At the PET-OMat-S (machine-learned potential) level, ZrTi₃O₈ (zirconium titanium oxide) (space group Cmmm) (-1.6% isotropic strain within the (010) plane) shows a strain energy Es of 10.67 meV per atom and a half-trace of the in-plane stress tensor (compression negative) of -9.856 GPa.